Simulation summary

According to r2SCAN+rVV10, NaSbSe2 in #151 has a net magnetic moment of 0.00 μB/atom.
At the r2SCAN meta-GGA level, Ti6CoIr in #200 shows a net magnetic moment of 0.28 μB/atom.
According to r2SCAN+rVV10, CuCrTiS4 in #91 has a net magnetic moment of 0.00 μB/atom.
According to r2SCAN+rVV10, Zr2CS2 in #164 has a net magnetic moment of 0.00 μB/atom.